First-principles data

reaction of [Ga(H₂O)₆]³⁺ with C₄H₄NO₂⁻ in water to give [Ga(C₄H₅NO₂)(OH)(H₂O)₄]²⁺ and H₂O, ligand, in any protonation state: succinimidate by ωB97M-V/SMD//B3LYP-D4 with 12 explicit outer waters plus a DLPNO-CCSD(T) correction found without them (remark: the same calculation in ωB97M-V/SMD missed its lab check; the method's mean absolute error on like measurements is 2.3 log units; a structure keeps a stray imaginary mode) -> log10 of the binding constant at 25 °C 5.6
bare (100) face of TiN, reaction Ru(dmbd)(CO)3 → Ru(CO)3* + dmbd* (Ru(dmbd)(CO)3 = tricarbonyl(2,3-dimethylbutadiene)ruthenium) at a full inhibitor layer of aniline (bound by aniline → C6H6N* + ½ H2; 4.5 per nm²), A = 1.78 nm², P = 10 Pa by transition-state theory on r²SCAN+rVV10 (remark: not checked against measurements; from a constrained structure, not a true saddle; its electronic state is in doubt; the inhibitors move aside, over an unknown barrier; with estimated vibrations) -> log10 of the prefactor of the reaction from the adsorbed state in s⁻¹ (250 °C) 11.1, log10 of the rate constant of the reaction from the adsorbed state in s⁻¹ (250 °C) -45.3
gas-phase reaction TaCl5(PMe3) → TaCl5 + PMe3 by a collision-limit estimate on ωB97M(2)//PBE0-D3(BJ) (remark: not checked against measurements) -> log10 of an upper bound on the high-pressure rate constant in s⁻¹ (200 °C) 2.9, log10 of an upper bound on the high-pressure rate constant in s⁻¹ (300 °C) 5.5, log10 of an upper bound on the high-pressure rate constant in s⁻¹ (400 °C) 7.4
gas-phase abstraction Ni(tmeda)Cl2 + OH → Ni(CH3N(CH3)CH2CHN(CH3)CH3)Cl2 + H2O, tmeda: tetramethylethylenediamine by transition-state theory with Eckart tunneling on ωB97M-V//ωB97X-D3(BJ) (remark: not checked against measurements; spin-contaminated) -> log10 of the rate constant in cm³ molecule⁻¹ s⁻¹ (100 °C, high-pressure limit) -20.0, log10 of the rate constant in cm³ molecule⁻¹ s⁻¹ (200 °C, high-pressure limit) -18.8, log10 of the rate constant in cm³ molecule⁻¹ s⁻¹ (300 °C, high-pressure limit) -17.9, log10 of the rate constant in cm³ molecule⁻¹ s⁻¹ (400 °C, high-pressure limit) -17.2
amorphous Ta₂O₅ surface bearing 4.7 OH groups per nm², HfCl4 adsorbed on a full inhibitor layer of acetic acid (bound by AcOH + OH* → C2H3O2* + H2O; 3.9 per nm²), A = 1.27 nm², P = 10 Pa by transition-state theory on rev-vdW-DF2//r²SCAN+rVV10 (remark: not checked against measurements; one patch of a glass that a learned potential made; the slab has a lower form; with estimated vibrations) -> log10 of the equilibrium fractional coverage by the intact molecule, ignoring reactions (250 °C) 0.0
gaseous RhCp(PF3), name: (cyclopentadienyl)(trifluorophosphine)rhodium by binary-encounter-Bethe (BEB) theory on Hartree-Fock orbitals with an ωB97M-V threshold (remark: not checked against measurements; Hartree-Fock's electronic state may differ from DFT's; a ground state's spin is unsure) -> peak total electron-impact ionization cross section 20.9 Å², electron energy at the peak of the ionization cross section 86 eV
AB-type thermal ALD of Mo on Mo(110) (A = Mo(PhMe)2, B = O₂), doses: 10 Pa for 2 s then 100 Pa for 10 s, with 5 s purges by a mean-field microkinetic model on optB88-vdW//rev-vdW-DF2 (worse than guessing on published processes) (remark: this model missed its lab check; depends on steps whose barriers are unknown; the model has no sink for the precursor's carbon, so any that stays limits growth; saturation is unsure, as dense layers rebuild the surface) -> lowest temperature of the ALD window (scanned from 50 to 400 °C) 375 °C
gas-phase dissociative electron attachment e⁻ + ZnEt(OH) → ZnEt + OH⁻ by r²SCAN-D4//ωB97X-D3(BJ) (remark: not checked against measurements) -> thermochemical threshold energy at 0 K 2.59 eV
(100) HfF₄, reaction Hf* + 4 F* + CH3COOH(g) → Hf vacancy + HfF3(CH3COO)(g) + HF(g) at a top Hf atom (originally bonded to 6 F), 1.52 nm² surface cell by r²SCAN+rVV10 (remark: this method missed its lab check on which materials etch) -> overall reaction energy per atom removed 3.70 eV
monoclinic HfO₂ (P2₁/c, #14), complex formed by N at the O position and an O vacancy, ground-state structure at each charge state q by DD-r²SCAN (remark: the supercell may bias an open shell's anisotropy; not checked against measurements) -> slope of the formation energy with tensile biaxial strain in the (001) plane (charge 0) 10 meV/%, slope of the formation energy with tensile strain under uniaxial stress along [100] (charge 0) -12 meV/%
added Ni atom in a-SiO₂, total charge 0, sample mean over the set of cells by HSE06 on r²SCAN geometries (remark: not checked against measurements; a learned potential made the glass; an electronic state is unsure) -> barrier to migrate 10 Å from its lowest site 1.23 eV
Ge-I, substitutional N atom, at the measured lattice, charge 0, spin 1/2, about C3v symmetry, nucleus: Ge with 4 Ge at 2.44 to 2.49 Å, 2.49 Å from the atom with the most spin, mean of 6 alike by r²SCAN on HSE06 geometries (remark: probably depends on the cell's size; sensitive to the k-mesh) -> net spin on the atom (in its Voronoi cell) 0.018 electrons